## GaIn3N2Sb2 in Pm, #6
PET-OMat-S (machine-learned potential) results
remark: doubtful: it includes the strain energy of another functional's geometry
ΔH_f: 0.07 eV atom⁻¹

## intermetallic CaTl2Bi2 in I4/mmm, #139
PET-MAD-S 1.6 (machine-learned potential) results
ΔH_f: -0.26 eV atom⁻¹

## yttrium hafnium cobalt germanide (YHfCoGe2) in I-4m2, #119
r2SCAN results
remark: doubtful: it includes the strain energy of another functional's geometry
ΔH_f: -0.59 eV atom⁻¹

## LaAsO4 in I41/a
HSE06 results
ΔH_f: -2.49 eV atom⁻¹
experimental value: LaAsO4 (P21/c): formation enthalpy -1556.9 kJ/mol (298 K)

## Ba2MgMoO6 in Fm-3m
PBEsol results
ΔH_f: -2.71 eV atom⁻¹

## Pd5Ag2Te in I4mm
optB86b-vdW results
ΔH_f: -0.12 eV atom⁻¹

## calcium silver zinc silicide (CaAgZnSi2) in I-4m2, #119
mBEEF results
ΔH_f: -0.28 eV atom⁻¹

## intermetallic Ru3Co2Al5 in R-3m, #166
PBEsol results
ΔH_f: -0.64 eV atom⁻¹

## C8H9ClN2O3 in P-1, #2
LDA results
remark: doubtful: it includes the strain energy of another functional's geometry
ΔH_f: -0.49 eV atom⁻¹

## intermetallic CaCo5 in P6/mmm, #191
SCAN results
remark: doubtful: it includes the strain energy of another functional's geometry
ΔH_f: 0.04 eV atom⁻¹

## HfGeSi2O8 in P3, #143
r2SCAN+rVV10 results
remark: doubtful: it includes the strain energy of another functional's geometry
ΔH_f: -2.83 eV atom⁻¹

## Zr3S4Te2 in P3m1
rev-vdW-DF2 results
ΔH_f: -1.44 eV atom⁻¹